Crystal	Space group	System	Functional	Remark	Result	measured
C	No. 227	(111) surface plane, slab thickness 6.2 Å, H-passivated	HSE06 hybrid DFT	-	ionization energy 4.5 eV	-
CdZnO₂	No. 156	(112̄0) surface plane, slab thickness = 3.4 Å	PBE+D4	-	ionization energy 5.9 eV	-
ZrN	No. 194	neutral point defect V_Zr, 36-atom supercell at +0.8% (0001) epitaxial strain	DFT (PBEsol)	-	average displacement of first-nearest-neighbor atoms away from the defect site 0.112 Å; maximum host-atom displacement Δr_max 0.116 Å	-
Hf₅Al₂C₃	No. 166	neutral point defect V_Al, 30-site supercell, all Δμ = 0 relative to the elemental phases	DFT (PBE)	doubtful	formation energy 2.9 eV	-
half-Heusler MgCuSn	-	(110) surface plane, slab thickness = 8.7 Å	DFT (PBEsol)	-	mean NN distance 2.623 Å; slab thickness between the outermost nuclei 6.636 Å; shortest nearest-neighbor distance 2.592 Å	-
Pt₅InP	No. 123	neutral point defect In_P, 28-atom simulation cell	DFT (PBE)	-	average displacement of first-nearest-neighbor atoms away from the defect site 0.148 Å; maximum host-atom displacement Δr_max 0.148 Å	-
AlN	No. 225	(001) surface plane, slab thickness = 10.1 Å	DFT (PBEsol)	-	ionization energy 4.8 eV	AlN (P63mc): ionisation energy = 9.5 eV (air-exposed epitaxial film, unchanged after sputter and anneal, synchrotron ARUPS)
tetradymite-type Sb₂SeTe₂	No. 166	2D slab, 3-layer	HSE06 hybrid DFT	-	conduction band minimum below the vacuum level 4.3 eV	-
Si₂CGe	No. 156	(112̄0) surface plane, slab thickness = 6.8 Å	DFT (PBEsol)	-	E_surf 0.4 J m⁻²	-
InAlSe₂	-	2D slab	revTPSS	-	electron effective mass 0.60 m0	-
InGaS₂	No. 160	2D slab, 1 monolayer	r2SCAN+D3(BJ)	doubtful	ionization energy 6.8 eV	-
NbSi₅C₆	No. 156	neutral point defect V_C (site 2 of 6), 48-atom simulation cell	DFT (PBE)	-	average displacement of first-nearest-neighbor atoms away from the defect site 0.066 Å; maximum host-atom displacement Δr_max 0.099 Å	-